{"formula": "reaction Ru(CH2CHCHCH2)(PhEt)* → Ru(cyclo[C(CH2CH2)CHCHCHCHCH])(CH2CHCHCH2)* + H* on Ru(10-15) precovered with 5.9 O per nm²", "case": "1.69 nm² cell, PhEt: ethylbenzene", "xc": "harmonic transition-state theory on r2SCAN+rVV10//rev-vdW-DF2", "remark": "the same calculation in rev-vdW-DF2 missed its lab check on clean surfaces' barriers; the layer rearranges into a higher form than its reference, and a lower one may exist; the search may have missed a lower arrangement of the layer; may be too fast, as any rise to the separated fragments isn't counted", "log10 of the forward rate constant in s⁻¹ (200 °C)": 5.9, "log10 of the forward rate constant in s⁻¹ (300 °C)": 6.8, "log10 of the forward rate constant in s⁻¹ (400 °C)": 7.5, "log10 of the reaction probability per collision from the gas (300 °C, if the layer doesn't block it)": 0.0}
{"formula": "cyclo[C(CH₃)(O)CHCHCHCH]* → (MeCp)* + O* on the Rh(100) surface", "xc": "harmonic transition-state theory on optB88-vdW//rev-vdW-DF2", "remark": "the same calculation in rev-vdW-DF2 missed its lab check on barriers", "log10 of the forward rate constant in s⁻¹ (200 °C)": 6.6, "log10 of the forward rate constant in s⁻¹ (300 °C)": 7.8, "log10 of the forward rate constant in s⁻¹ (400 °C)": 8.7, "log10 of the backward rate constant in s⁻¹ (300 °C, per site at unit coverages)": -0.3}
{"formula": "the reaction cyclo[CCHCHCH(O)CHCH]* + O* → cyclo[CCCHCH(O)CHCH]* + OH* on Ir(100)", "xc": "harmonic transition-state theory on r2SCAN+rVV10//rev-vdW-DF2", "remark": "the same calculation in rev-vdW-DF2 missed its lab check on barriers; the barrier may be too low, as DFT didn't follow the whole path", "log10 of the forward rate constant in s⁻¹ (200 °C, per site at unit coverages)": 0.1, "log10 of the forward rate constant in s⁻¹ (300 °C, per site at unit coverages)": 2.3, "log10 of the forward rate constant in s⁻¹ (400 °C, per site at unit coverages)": 3.9, "log10 of the backward rate constant in s⁻¹ (300 °C, per site at unit coverages)": 1.5}
{"formula": "Mo(cyclo[CCHCHCHCHCH])(a) → Mo(a) + cyclo[CCHCHCHCHCH](a) on the Mo(321) facet precovered by C at 7.2 per nm²", "case": "lateral cell area: 1.11 nm²", "xc": "harmonic transition-state theory on RPBE//rev-vdW-DF2", "remark": "the surface itself rearranges; the layer rearranges into a higher form than its reference, and a lower one may exist; the barrier may be far too high, as the path may not begin at the reactant's lowest pose", "log10 of the forward rate constant in s⁻¹ (200 °C)": -1.5, "log10 of the forward rate constant in s⁻¹ (300 °C)": 1.2, "log10 of the forward rate constant in s⁻¹ (400 °C)": 3.1}